DFT results

| formula | space group | system | method | remark | result |
|---|---|---|---|---|---|
| PbGeS2Se2 | - | sheet, +0.8% biaxial strain in its plane | GGA-PBEsol | - | calculated band-gap energy 0.00 eV |
| Co1 Ni1 Sn1 Zn1 | P4mm | (001)-plane biaxial strain: +1.2% | PET-OMat-S (machine-learned potential) | - | average volume per atom 14.0 Å³/atom |
| Cd1 Pb1 S2 | R3m | - | PBE+D3(BJ) | - | calculated smallest direct gap 1.796 eV |
| Na3GaF6 | Fm-3m | - | GGA-PBEsol | - | average volume per atom 13.5 Å³/atom |
| AlB2-type MgB₂ | - | uniaxial strain ∥ [11̄00]: +1.5% | PET-OMAD-S (machine-learned potential) | without LO-TO splitting | maximum zone-center phonon frequency (no LO-TO splitting) 741 cm⁻¹ |
| O4 Si1 Ti1 | I4₁md | (100)-plane biaxial strain: +0.75% | GGA-PBEsol | - | hole effective mass m_h* harmonically averaged over directions 1.609 m_0 |
| N8 Si3 Zr3 | R3 | (0001)-plane biaxial strain: -2.4% | r²SCAN | - | strain energy 15.15 meV atom⁻¹; direction-averaged in-plane stress σ_ip (positive for tension) -8.699 GPa |
| Cr1 Mo1 O6 | - | atomically thin sheet | DFT-LDA | - | DOS near E_F (about ±0.2 eV) 0.132 states/eV per atom |
| NaLiNiF4 | P4122 | - | PBE+U | - | average volume per atom 12.3 Å³/atom |
| La1 O3 Sc1 | R3̄c | - | PW91 | - | hole effective mass m_h* harmonically averaged over directions 0.845 m_0 |
| PdNiGe2 | Pmn21 | - | GGA-PBEsol | - | Fermi-level density of states 0.299 states/eV per atom |
| wurtzite Si₀.₅Ge₀.₅ | - | uniaxial strain ∥ [0001]: -2.4% | DFT-LDA | - | wavenumber of the lowest-lying optical phonon at the Brillouin zone centre (negative if imaginary) 63.93 cm⁻¹ |